Calculated properties

r2SCAN+rVV10 run on C12H20N2O5 in P-1 finished: formation energy = -0.37 eV per atom
r2SCAN+rVV10 run on CsNa2LaCl6 in R3 finished: formation energy = -2.43 eV per atom
r2SCAN+U run on SrCuPdF6 in C2 finished: formation energy = -2.47 eV per atom
r2SCAN+rVV10 run on Cs2RbNbTe4 in I-42m finished: formation energy = -0.98 eV per atom
r2SCAN run on CoPd12Sn3 in P4/mmm finished: formation energy = -0.36 eV per atom
r2SCAN+rVV10 run on C12H9ClN2O4S in Cc finished: formation energy = -0.16 eV per atom
r2SCAN run on BaB2O4 (barium borate) in Pbcn finished: formation energy = -2.88 eV per atom
r2SCAN run on KLaSi(CN2)4 in P21212 finished: formation energy = -0.61 eV per atom